Computed values

Crystal  Symmetry  System  Functional  Computed minimum direct energy gap [eV]
Ag<sub>2</sub>SnSiTe<sub>4</sub>  P1  +4.5% uniaxial deformation along [010]  PBEsol+D3  0.315